## the reaction SiH3N(C(CH3)(NCH(CH3)2))(CH(CH3)2)* → SiH2N(C(CH3)(NCH(CH3)2))(CH(CH3)2)* + H* on Ni/Si-terminated NiSi(010) (axes b < a < c)
harmonic transition-state theory on optB88-vdW//rev-vdW-DF2 results
remark: the same calculation in rev-vdW-DF2 missed its lab check on barriers; a lower, chelated state may have been missed
log10(kf/s⁻¹) at 200 °C: 12.8
log10(kf/s⁻¹) at 300 °C: 12.8
log10(kf/s⁻¹) at 400 °C: 12.9

## the reaction CCCHCCC* → CCHCC* + C2* on Al/Ir-terminated IrAl(110) precovered with 15.6 Al per nm², 1.02 nm² cell
harmonic transition-state theory on rev-vdW-DF2 results
remark: this method missed its lab check on clean surfaces' barriers; the surface itself rearranges; an adsorbed state may be short-lived; the barrier may be too high, as the path starts above the reactants' lowest state
log10(kf/s⁻¹) at 200 °C: -6.2
log10(kf/s⁻¹) at 300 °C: -2.8
log10(kf/s⁻¹) at 400 °C: -0.3
300 °C reverse rate constant per site at unit coverages, log10(k/s⁻¹): 0.7

## surface step H₂* → 2 H* over the Si-terminated (112) facet of the tetragonal polymorph of WSi₂ carrying 9.6 N per nm², slab cell with a surface area of 1.24 nm²
harmonic transition-state theory on r²SCAN+rVV10//rev-vdW-DF2 results
remark: the same calculation in rev-vdW-DF2 missed its lab check on clean surfaces' barriers; the surface itself rearranges; the layer rearranges into a lower form than its reference; the layer has a lower arrangement that the search missed; counts from the reactant's rearranged layer; the top may be too high, as its layer is in a higher form than the reactant's; may include a further rebuilding of the surface
log10(kf/s⁻¹) at 200 °C: -1.2
log10(kf/s⁻¹) at 300 °C: 0.9
log10(kf/s⁻¹) at 400 °C: 2.3

## reaction Ti(N(CH3)2)3(Cp)* + H* → Ti(N(CH3)2)3* + CpH* on N/Ti-terminated TiN(100)
harmonic transition-state theory on RPBE//rev-vdW-DF2 results
remark: the path may rise further; a lower path, on which other bonds change too, may exist; only an estimate, as no saddle converged
log10 of the forward reaction rate per site in s⁻¹ at unit coverages and 200 °C: 8.3
log10 of the forward reaction rate per site in s⁻¹ at unit coverages and 300 °C: 9.8
log10 of the forward reaction rate per site in s⁻¹ at unit coverages and 400 °C: 10.9

## surface reaction SiH₃N(CH₃)₂(a) → N(CH₃)₂(a) + SiH₃(a) on Si-terminated NiSi₂(111) with Ni preadsorbed at 15.6 atoms nm⁻², slab cell with a surface area of 1.15 nm²
harmonic transition-state theory on optB88-vdW//rev-vdW-DF2 results
remark: the same calculation in rev-vdW-DF2 missed its lab check on clean surfaces' barriers; may be too fast, as any rise to the separated fragments isn't counted
log10(kf/s⁻¹) at 200 °C: 0.7
log10(kf/s⁻¹) at 300 °C: 2.9
log10(kf/s⁻¹) at 400 °C: 4.4
log₁₀ of the surface reaction probability per collision from the gas phase at 300 °C: 0.0

## dissociation of adsorbed MoO₂Br₂ into adsorbed MoO₂Br and Br on the O-covered, Si-terminated Mo₃Si(110) surface (11.8 O nm⁻²), slab cell with a surface area of 1.35 nm²
harmonic transition-state theory on r²SCAN+rVV10//rev-vdW-DF2 results
remark: the same calculation in rev-vdW-DF2 missed its lab check on clean surfaces' barriers; the surface itself rearranges; the layer rearranges into a higher form than its reference, and a lower one may exist; the layer has a lower arrangement that the search missed; the saddle has no imaginary mode on a rigid slab
log10(kf/s⁻¹) at 200 °C: 8.0
log10(kf/s⁻¹) at 300 °C: 8.8
log10(kf/s⁻¹) at 400 °C: 9.3

## conversion of surface-bound cyclo[C(CH₃)CCCHCH(O)] to cyclo[C(CH₂)CCCHCH(O)] by O adatoms, with OH* as co-product, on Ir(100)
harmonic transition-state theory on r²SCAN+rVV10//rev-vdW-DF2 results
remark: the same calculation in rev-vdW-DF2 missed its lab check on barriers
log10 of the forward reaction rate per site in s⁻¹ at unit coverages and 200 °C: 2.7
log10 of the forward reaction rate per site in s⁻¹ at unit coverages and 300 °C: 4.4
log10 of the forward reaction rate per site in s⁻¹ at unit coverages and 400 °C: 5.7
300 °C reverse rate constant per site at unit coverages, log10(k/s⁻¹): 3.3

## reaction Ru(CH3)Cp(CO)2* → Ru(CH3)(CO)2* + (Cp)* on Ru(0001) precovered with 7.5 NH per nm², slab cell with a surface area of 1.59 nm²
harmonic transition-state theory on optB88-vdW//rev-vdW-DF2 results
remark: the same calculation in rev-vdW-DF2 missed its lab check on clean surfaces' barriers; the layer has a lower arrangement that the search missed; DFT didn't follow the whole path; an earlier saddle may be higher; may be too fast, as any rise to the separated fragments isn't counted
log10(kf/s⁻¹) at 200 °C: -4.2
log10(kf/s⁻¹) at 300 °C: -1.2
log10(kf/s⁻¹) at 400 °C: 0.9
log10 γ (reaction probability per gas-phase collision with the surface, no blocking by the layer, 300 °C): -2.7

## surface reaction Co(CO)₄(a) → Co(CO)₃(a) + CO(a) on Si-terminated CoSi₂(111) with H preadsorbed at 8.1 atoms nm⁻², slab cell with a surface area of 1.12 nm²
harmonic transition-state theory on optB88-vdW//rev-vdW-DF2 results
remark: the same calculation in rev-vdW-DF2 missed its lab check on clean surfaces' barriers; the layer has a lower arrangement that the search missed; may be too fast, as any rise to the separated fragments isn't counted
log10(kf/s⁻¹) at 200 °C: 8.8
log10(kf/s⁻¹) at 300 °C: 9.6
log10(kf/s⁻¹) at 400 °C: 10.1
log10 γ (reaction probability per gas-phase collision with the surface, no blocking by the layer, 300 °C): 0.0

## the reaction cyclo[C(CH3)(SiI)CHCHCHCH]* → cyclo[C(CH3)(Si)CHCHCHCH]* + I* on Si-terminated HfSi(210) (axes b < c < a)
harmonic transition-state theory on optB88-vdW//rev-vdW-DF2 results
remark: the same calculation in rev-vdW-DF2 missed its lab check on barriers; no saddle, as the path falls straight to the products
log10(kf/s⁻¹) at 200 °C: 9.8
log10(kf/s⁻¹) at 300 °C: 10.2
log10(kf/s⁻¹) at 400 °C: 10.5
300 °C reverse rate constant per site at unit coverages, log10(k/s⁻¹): 11.9

## reaction Rh(Me-amd)(CO)2* → Rh(CO)2* + Me-amd* on Rh(111) precovered with 1.9 Me-amd per nm², 1.57 nm² cell, Me-amd: N,N'-dimethylacetamidinate
harmonic transition-state theory on optB88-vdW//rev-vdW-DF2 results
remark: the same calculation in rev-vdW-DF2 missed its lab check on clean surfaces' barriers; the saddle has no imaginary mode on a rigid slab; the saddle is mainly another motion than the bond's breaking; may be too fast, as any rise to the separated fragments isn't counted
log10(kf/s⁻¹) at 200 °C: 12.1
log10(kf/s⁻¹) at 300 °C: 12.2
log10(kf/s⁻¹) at 400 °C: 12.3
log10 γ (reaction probability per gas-phase collision with the surface, no blocking by the layer, 300 °C): 0.0

## reaction Mo(CH3NCH2)(N(CH3)2)3* → Mo(N(CH3)2)3* + CH3NCH2* on Mo/Si-terminated tetragonal MoSi2(110)
harmonic transition-state theory on rev-vdW-DF2 results
remark: this method missed its lab check on barriers
log10(kf/s⁻¹) at 200 °C: 3.2
log10(kf/s⁻¹) at 300 °C: 5.0
log10(kf/s⁻¹) at 400 °C: 6.3
300 °C reverse rate constant per site at unit coverages, log10(k/s⁻¹): -4.3

## the reaction AlFI* → AlF* + I* on Al-terminated Ni2Al3(10-11)
harmonic transition-state theory on optB88-vdW//rev-vdW-DF2 results
remark: the same calculation in rev-vdW-DF2 missed its lab check on barriers
log10(kf/s⁻¹) at 200 °C: 8.9
log10(kf/s⁻¹) at 300 °C: 9.4
log10(kf/s⁻¹) at 400 °C: 9.8
300 °C reverse rate constant per site at unit coverages, log10(k/s⁻¹): 5.1

## reaction Al(iPr-amd)Cl2* → Al(iPr-amd)Cl* + Cl* on Al/Cu-terminated θ-CuAl2(101), iPr-amd: N,N'-diisopropylacetamidinate
harmonic transition-state theory on optB88-vdW//rev-vdW-DF2 results
remark: the same calculation in rev-vdW-DF2 missed its lab check on barriers
log10(kf/s⁻¹) at 200 °C: 11.9
log10(kf/s⁻¹) at 300 °C: 12.1
log10(kf/s⁻¹) at 400 °C: 12.2
300 °C reverse rate constant per site at unit coverages, log10(k/s⁻¹): 9.3
log₁₀ of the surface reaction probability per collision from the gas phase at 300 °C: 0.0

## SiH₂I₂* → SiH₂I* + I* over Si-terminated NbSi₂(101̄2) in the presence of 7.8 CH₃ per nm², slab cell with a surface area of 1.53 nm²
harmonic transition-state theory on r²SCAN+rVV10//rev-vdW-DF2 results
remark: the same calculation in rev-vdW-DF2 missed its lab check on clean surfaces' barriers; the surface itself rearranges; an adsorbed state may be short-lived; it may split as it lands; the saddle has no imaginary mode on a rigid slab; the layer rearranges into a higher form than its reference, and a lower one may exist; may include a further rebuilding of the surface; an earlier saddle may be higher
log10(kf/s⁻¹) at 200 °C: 2.2
log10(kf/s⁻¹) at 300 °C: 3.8
log10(kf/s⁻¹) at 400 °C: 5.0

## dissociation of adsorbed SiH₃CH₃ into adsorbed SiH₂CH₃ and H on CH₃-precovered Co/Si-terminated CoSi(100) (6.8 CH₃/nm²), slab cell with a surface area of 1.17 nm²
harmonic transition-state theory on RPBE//rev-vdW-DF2 results
remark: the layer rearranges into a higher form than its reference, and a lower one may exist; the reactant is unbound in this method, so this means little
log10(kf/s⁻¹) at 200 °C: 12.0
log10(kf/s⁻¹) at 300 °C: 12.3
log10(kf/s⁻¹) at 400 °C: 12.6

## HCOOH* → COOH* + H* on Mo(110) precovered with 10.7 CO/nm², slab cell with a surface area of 1.12 nm²
harmonic transition-state theory on optB88-vdW//rev-vdW-DF2 results
remark: the same calculation in rev-vdW-DF2 missed its lab check on clean surfaces' barriers; the barrier may be too high, as the path starts above the reactants' lowest state
log10(kf/s⁻¹) at 200 °C: 3.9
log10(kf/s⁻¹) at 300 °C: 5.5
log10(kf/s⁻¹) at 400 °C: 6.7
300 °C reverse rate constant per site at unit coverages, log10(k/s⁻¹): 3.0

## reaction Al(acac)Cl* → Al(acac)* + Cl* on Al/Cu-terminated η2-CuAl(001) (axes b < c < a), acac: acetylacetonate
harmonic transition-state theory on optB88-vdW//rev-vdW-DF2 results
remark: the same calculation in rev-vdW-DF2 missed its lab check on barriers
log10(kf/s⁻¹) at 200 °C: 5.9
log10(kf/s⁻¹) at 300 °C: 7.1
log10(kf/s⁻¹) at 400 °C: 7.9
300 °C reverse rate constant per site at unit coverages, log10(k/s⁻¹): 11.3

## CH₃CCCCH₂* ⟶ CH₃CC* + CH₂C* on Al/Rh-terminated RhAl(110) with an AlCl areal density of 4.9 per nm², slab cell with a surface area of 1.01 nm²
harmonic transition-state theory on r²SCAN+rVV10//rev-vdW-DF2 results
remark: the same calculation in rev-vdW-DF2 missed its lab check on clean surfaces' barriers; an adsorbed state may be short-lived
log10(kf/s⁻¹) at 200 °C: 0.3
log10(kf/s⁻¹) at 300 °C: 2.8
log10(kf/s⁻¹) at 400 °C: 4.6

## splitting of surface-bound Ti(CH₃)Cl₃ into surface-bound Ti(CH₃)Cl₂ and one chlorine adatom on the Si termination of C54-TiSi₂(111) precovered with CH₃ at an areal density of 8.8 nm⁻², slab cell with a surface area of 1.36 nm²
harmonic transition-state theory on optB88-vdW//rev-vdW-DF2 results
remark: the same calculation in rev-vdW-DF2 missed its lab check on clean surfaces' barriers; the surface itself rearranges; an adsorbed state may be short-lived; it may split as it lands; the barrier may be too high, as the path starts above the reactants' lowest state; the layer rearranges into a higher form than its reference, and a lower one may exist; may include a further rebuilding of the surface; may be too fast, as any rise to the separated fragments isn't counted
log10(kf/s⁻¹) at 200 °C: -12.1
log10(kf/s⁻¹) at 300 °C: -8.1
log10(kf/s⁻¹) at 400 °C: -5.2

## reaction Ru(chd)(CO)3* → Ru(cyclo[CH2CHCHCHCHCH])(CO)3* + H* on Al-terminated RuAl(100) precovered with 1.9 CH3CH(CH2)CH3 per nm², 1.61 nm² cell, chd: 1,3-cyclohexadiene
harmonic transition-state theory on r²SCAN+rVV10//rev-vdW-DF2 results
remark: the same calculation in rev-vdW-DF2 missed its lab check on clean surfaces' barriers; may be too fast, as any rise to the separated fragments isn't counted
log10(kf/s⁻¹) at 200 °C: 3.3
log10(kf/s⁻¹) at 300 °C: 5.1
log10(kf/s⁻¹) at 400 °C: 6.4

## surface reaction Ta(CH₃)₃Cl₂(a) → Ta(CH₃)₂Cl₂(a) + CH₃(a) on Al-terminated Al₃Ta(110) with Ta preadsorbed at 17.9 atoms nm⁻², slab cell with a surface area of 1.4 nm²
harmonic transition-state theory on optB88-vdW//rev-vdW-DF2 results
remark: the same calculation in rev-vdW-DF2 missed its lab check on clean surfaces' barriers; it may split as it lands; may be too fast, as any rise to the separated fragments isn't counted; DFT didn't follow the whole path; further bonds break past the saddle
log10(kf/s⁻¹) at 200 °C: 8.8
log10(kf/s⁻¹) at 300 °C: 9.5
log10(kf/s⁻¹) at 400 °C: 9.9

## dissociation of adsorbed AlBr₂Cl into AlBrCl* and Br* on Al-terminated ZrAl₃(110) (D0₂₃ structure)
harmonic transition-state theory on r²SCAN+rVV10//rev-vdW-DF2 results
remark: the same calculation in rev-vdW-DF2 missed its lab check on barriers
log10(kf/s⁻¹) at 200 °C: 12.0
log10(kf/s⁻¹) at 300 °C: 12.1
log10(kf/s⁻¹) at 400 °C: 12.2
300 °C reverse rate constant per site at unit coverages, log10(k/s⁻¹): 10.9
log₁₀ of the surface reaction probability per collision from the gas phase at 300 °C: 0.0

## reaction Al(CH3CH(CH2)CH3)2(Me-amd)* → Al(CH3CH(CH2)CH3)2* + Me-amd* on Al-terminated NiAl(100), Me-amd: N,N'-dimethylacetamidinate
harmonic transition-state theory on optB88-vdW//rev-vdW-DF2 results
remark: the same calculation in rev-vdW-DF2 missed its lab check on barriers
log10(kf/s⁻¹) at 200 °C: 9.0
log10(kf/s⁻¹) at 300 °C: 9.9
log10(kf/s⁻¹) at 400 °C: 10.5
300 °C reverse rate constant per site at unit coverages, log10(k/s⁻¹): 6.3
log₁₀ of the surface reaction probability per collision from the gas phase at 300 °C: 0.0

## the reaction Pt(CH2CHCH2)2* + O* → Pt(CH2CHCH2)* + CH2CH(CH2)O* on Pt(111)
harmonic transition-state theory on optB88-vdW//rev-vdW-DF2 results
remark: the same calculation in rev-vdW-DF2 missed its lab check on barriers; a much lower path may exist; only an estimate, as no saddle converged
log10 of the forward reaction rate per site in s⁻¹ at unit coverages and 200 °C: -8.1
log10 of the forward reaction rate per site in s⁻¹ at unit coverages and 300 °C: -3.9
log10 of the forward reaction rate per site in s⁻¹ at unit coverages and 400 °C: -0.9
300 °C reverse rate constant per site at unit coverages, log10(k/s⁻¹): -3.4

## the reaction CH2CCH* → CH2* + CHC* on Hf/N-terminated HfN(100)
harmonic transition-state theory on RPBE//rev-vdW-DF2 results
log10(kf/s⁻¹) at 200 °C: -1.5
log10(kf/s⁻¹) at 300 °C: 1.0
log10(kf/s⁻¹) at 400 °C: 2.7
300 °C reverse rate constant per site at unit coverages, log10(k/s⁻¹): 8.2

## SiF₂N(CH₃)₂* dissociation into N(CH₃)₂* and SiF₂* on the Si/Ti-terminated Ti₅Si₃(0001) surface
harmonic transition-state theory on RPBE//rev-vdW-DF2 results
remark: the program warned about an electronic state; the barrier may be too low, as DFT didn't follow the whole path
log10(kf/s⁻¹) at 200 °C: -0.1
log10(kf/s⁻¹) at 300 °C: 2.2
log10(kf/s⁻¹) at 400 °C: 3.9
300 °C reverse rate constant per site at unit coverages, log10(k/s⁻¹): 5.4

## reaction AlCpI* → Al(Cp)* + I* on Al/Co-terminated CoAl(110)
harmonic transition-state theory on optB88-vdW//rev-vdW-DF2 results
remark: the same calculation in rev-vdW-DF2 missed its lab check on barriers; an adsorbate's ring lies on the surface, and has nearly left its metal; close to its periodic image, so may depend on the cell's size; an earlier saddle may be higher
log10(kf/s⁻¹) at 200 °C: 8.4
log10(kf/s⁻¹) at 300 °C: 9.0
log10(kf/s⁻¹) at 400 °C: 9.5

## the reaction SiH2I* → SiHI* + H* on Si-terminated ZrSi2(021) (axes c < a < b)
harmonic transition-state theory on RPBE//rev-vdW-DF2 results
remark: a pose with a barely broken bond is lower
log10(kf/s⁻¹) at 200 °C: 8.0
log10(kf/s⁻¹) at 300 °C: 8.8
log10(kf/s⁻¹) at 400 °C: 9.4